formula & symmetry & functional & cell volume per atom [Å3/atom] \\
\hline
VZn₂Al & P4/mmm & DFT-PBE & 14 \\
Ti3VO8 & C2/m & SevenNet-l3i5 (machine-learned potential) & 11 \\